[optB88-vdW] Li5 Na1 Po2 Te1 (Imm2, orthorhombic) (remark: doubtful: the cell isn't fully relaxed): energy of mixing from Na6TePo2 and Li6TePo2 in the Immm structure = 19.93 meV/atom